DFT results

formula; case; method; remark; shortest bond from adsorbate Al to surface Br [Å]; largest change in Al-Cl bond length on adsorption [Å]
AlMe2Cl on Br-terminated Si(100)-(2×1) with one Br per dimer atom; adsorbed as the whole molecule, 0.85 per square nanometre; r²SCAN+rVV10; at best metastable, as a reacted form is lower in r2SCAN+rVV10; 3.01; 0.022